A N interstitial defect in ditungsten carbide (space group P-31m) (another low-energy site, N coordinated by 6 W and 1 C, host C displaced off its lattice sites, 2.02 Å from the nearest ideal W site) was studied in DFT (r2SCAN) (remark: rough, from a coarse k-mesh), where its defect relaxation volume equals 4.0 Å^3.

Within ωB97M-V//ωB97X-D3(BJ), gaseous IrCp(CO)(NCMe) (name: (acetonitrile)(carbonyl)(cyclopentadienyl)iridium) is found to have an Ir 5d character of the orbital vacated on vertical ionization of 26 % and a N 2p character of the orbital vacated on vertical ionization of 14 %.

Within rev-vdW-DF2, the reaction BF* + H* → HF* + B* on Rh(100) (remark: this method missed its lab check) is found to have an activation barrier with respect to the separately adsorbed reactants of 2.00 eV.

the reaction Ni(CH2CHCH2)2* → Ni(CH2CHCH2)* + CH2CHCH2* on Ni/Si-terminated NiSi(111) precovered with 2.6 H per nm² (1.16 nm² cell) was studied in rev-vdW-DF2 (remark: this method missed its lab check on clean surfaces' barriers; the layer rearranges into a higher form than its reference, and a lower one may exist), where its reaction barrier measured from the adsorbed reactant equals 0.43 eV, its apparent activation barrier, referenced to the gas-phase reactant equals -1.88 eV and its ΔETS relative to the clean surface (gas-phase reference for both) equals 0.72 eV.

An ordered monolayer of the sulfonic acid C10H5F17O3S (R-SO3H → RSO3* + H*, R = 1H,1H,2H,2H-perfluorodecyl, H* on a surface anion) on bare monoclinic HfO2(001) substrate was studied in optB88-vdW on rev-vdW-DF2 geometries (remark: not checked against measurements; the surface may rebuild to a lower form; a small difference, which magnifies errors; at one density or more, includes a rearrangement of the surface), where its reaction energy per additional molecule as coverage goes from 1.90 to 2.53 nm⁻² (negative if favourable) equals -3.8 eV and its reaction energy per additional molecule as coverage goes from 2.53 to 3.79 nm⁻² (negative if favourable) equals -4.2 eV.

Within DLPNO-CCSD(T)/CBS//B3LYP-D4 plus ωB97M-V/SMD solvation, the aq. reaction yielding Si(OH)3(NH2) + SiF3(OP(O)(OH)2) from H3PO4 + Si(OH)3(NHSiF3) (1 M undissociated species in pure water, implicit solvent only) (remark: checked against only a few measurements) is found to have a Gibbs free energy change for the reaction at 25 °C of -9.8 kJ/mol.

gaseous ReO2(OH) (name: hydroxodioxorhenium) was studied in G0W0@ωB97X-D3(BJ)//ωB97X-D3(BJ) (remark: not checked against measurements), where its vertical ionization energy from occupied level 1 (counted from the HOMO, degenerate levels as one) equals 9.4 eV, its vertical ionization energy from occupied level 2 (counted from the HOMO, degenerate levels as one) equals 12.2 eV, its vertical ionization energy from occupied level 3 (counted from the HOMO, degenerate levels as one) equals 12.9 eV, its vertical ionization energy from occupied level 4 (counted from the HOMO, degenerate levels as one) equals 13.0 eV, its vertical ionization energy from occupied level 5 (counted from the HOMO, degenerate levels as one) equals 14.1 eV and its vertical ionization energy from occupied level 6 (counted from the HOMO, degenerate levels as one) equals 14.3 eV.

Within RPBE//rev-vdW-DF2, Ir(acac)3* → Ir(acac)2* + acac* on Al-precovered Ir(111) (11.2 Al/nm²) (1.61 nm² cell, acac: acetylacetonate) (remark: the surface itself rearranges; the layer rearranges into a higher form than its reference, and a lower one may exist; the search may have missed a lower arrangement of the layer; DFT didn't follow the whole path) is found to have an apparent activation barrier, referenced to the gas-phase reactant of 0.80 eV.